Calculated properties

With DFT-r2SCAN, we obtain for Ni6PbY12 in Im-3 a relative change in magnetic moment per unit volumetric strain, (dM/M)/(dV/V) of 3.11 and a bulk modulus of elasticity of 59.5 GPa.

Calculations on Al3MnPt4 in R-3m with DFT-r2SCAN yield a relative change in magnetic moment per unit volumetric strain, (dM/M)/(dV/V) of 0.39 and a bulk modulus of elasticity of 179 GPa.

With DFT-r2SCAN, we obtain for AlGe2LaMn in I-4m2 a relative change in magnetic moment per unit volumetric strain, (dM/M)/(dV/V) of 0.55 and a bulk modulus of elasticity of 77.8 GPa.

With DFT-r2SCAN, we obtain for AgCoLa2 in P2_1/m a relative change in magnetic moment per unit volumetric strain, (dM/M)/(dV/V) of 2.94 and a bulk modulus of elasticity of 43.6 GPa.

With DFT-r2SCAN, we obtain for Ga4Ti5 in P6_3/mcm a relative change in magnetic moment per unit volumetric strain, (dM/M)/(dV/V) of 3.62 and a bulk modulus of elasticity of 118 GPa.

Calculations on MgMnPd6 in I4mm with DFT-r2SCAN yield a relative change in magnetic moment per unit volumetric strain, (dM/M)/(dV/V) of 0.24 and a bulk modulus of elasticity of 151 GPa.

With DFT-r2SCAN, we obtain for HfMnSb2 in P-3m1 a relative change in magnetic moment per unit volumetric strain, (dM/M)/(dV/V) of 0.42 and a bulk modulus of elasticity of 67.8 GPa.

Calculations on Al5Ir4Mn in P4/mmm with DFT-r2SCAN yield a relative change in magnetic moment per unit volumetric strain, (dM/M)/(dV/V) of 1.61 and a bulk modulus of elasticity of 194 GPa.